First-principles data

Task: estimate the r2SCAN+D3(BJ)-ATM result for Rb₂P₃N₃ in Fmmm (remark: doubtful: the cell and its end members may not have kept one structure).
Answer: alloy formation enthalpy from the I4/mcm parent compounds RbN₃ and RbP₃ 134.6 meV per atom